## InK2As in P6_3/mmc
GGA-PBEsol results
lowest optical phonon at the zone centre (negative if imaginary): -45.17 cm⁻¹